With DD-RSH-CAM, we obtain for P incorporated on the N sublattice in ordered Ga<sub>0.125</sub>Al<sub>0.875</sub>N (space group Cm) (chemically ordered alloy, host site 2a with 3 Al/1 Ga coordination, d<sub>avg</sub> = 1.91 Å) (remark: a further charge may be stable) a q<sub>max</sub> (stable charge states) of 6 e and a lowest stable defect charge state of 0.00 e.